In2Au2CaBa (P-3m1, no. 164), (10-10) surface, terminated by a half-occupied layer of BaCa over AuIn / DFT-r2SCAN / electron work function 2.8 eV